| formula | symmetry | theory | formation energy [eV atom⁻¹] | experiment |
|---|---|---|---|---|
| CaTe | Pm-3m | SevenNet-l3i5 (machine-learned potential) | -1.39 | CaTe (Fm-3m): formation enthalpy -63 kcal/mol |
| YCdAsO | P4/nmm | r2SCAN | -1.95 | - |